Q: What does DFT (r2SCAN) give for Fe1 Ni10 Pt1 (space group No. 12) (-0.8% uniaxial strain parallel to [010])?
A: The net magnetic moment is 0.90 μB/atom.

Task: estimate the DFT-PBEsol result for CsAcTeSe (space group R3m) (-1% uniaxial strain along [11-20]).
Answer: static dielectric constant 12.0

Q: What does PET-OMAD-S (machine-learned potential) give for Bi1 Sb1 Tl2 (space group No. 122)?
A: The formation energy is 0.20 eV/atom.

Task: estimate the DFT (r2SCAN) result for As1 Bi1 Ca1 Sr1 Zn1 (space group No. 36).
Answer: formation energy -1.02 eV/atom

Q: What does EV93 give for S3 Sc2 (space group No. 167)?
A: The computed band gap is 1.85 eV.
Experimentally, S3 Sc2 (Fddd) has a band gap of 2.8 eV.

Q: What does DFT (r2SCAN) give for As3 Cu1 Ti2 (space group No. 115)?
A: The volume is 16.1 Å³/atom.

Q: What does MACE-MPA-0 (machine-learned potential) give for Au1 Cu1 Zr4 (space group No. 65)?
A: The shear modulus (Hill average) is 40.33 GPa, the Young's modulus (Hill average) is 108.6 GPa, the Poisson's ratio (Hill average) is 0.347, the longitudinal speed of sound in a polycrystal is 4.504 km/s, the transverse speed of sound in a polycrystal is 2.182 km/s and the elastic Debye temperature is 267.1 K.

Task: estimate the DFT-PBEsol result for Bi1 In1 (space group No. 129) (remark: doubtful: it relaxed to a cell whose proportions differ from the given one's by over 8%).
Answer: density of states within about 0.2 eV of the Fermi level 0.290 states/eV per atom, mean Fermi velocity 6.614 10⁵ m/s, shear modulus (Hill average) 19.78 GPa, Young's modulus (Hill average) 51.12 GPa, elastic constant C11 66.49 GPa and elastic constant C12 41.23 GPa

Q: What does DFT (r2SCAN) give for Au3 Hg1 Mg2 Y2 (space group No. 107)?
A: The volume is 20.9 Å³/atom.

Task: estimate the MACE-MPA-0 (machine-learned potential) result for CoNi3Cu2 (space group P3m1).
Answer: bulk modulus 183 GPa

Task: estimate the MACE-MPA-0 (machine-learned potential) result for ScTl2InCl6 (space group R3) (remark: without LO-TO splitting).
Answer: highest zone-center phonon frequency 253 cm-1

Task: estimate the hybrid DFT (HSE06) result for Al1 Ca1 Si1 Zn2 (space group No. 119).
Answer: lowest optical phonon at the zone centre (negative if imaginary) 100.4 cm⁻¹

Q: What does rVV10 give for As1 In3 S2 Se4 (space group No. 8) (same cell size and shape as Sb3AsS2Se4) (remark: without LO-TO splitting)?
A: The highest zone-center phonon frequency is 228 cm-1.

Task: estimate the DFT (r2SCAN) result for Ag1 Au2 Zn1 (space group No. 123) (under 9 GPa) (remark: doubtful: two programs disagree under PBEsol).
Answer: lattice constant c 7.136 Å

Q: What does MS-PBEl give for O2 Sc2 Se1 (space group No. 164) (-2% uniaxial strain parallel to [0001])?
A: The volume is 14.6 Å³/atom.

Q: What does SevenNet-l3i5+D3(BJ) (machine-learned potential) give for Be4SO3 (space group P-43m)?
A: The transverse speed of sound in a polycrystal is 6.004 km/s and the elastic Debye temperature is 988.2 K.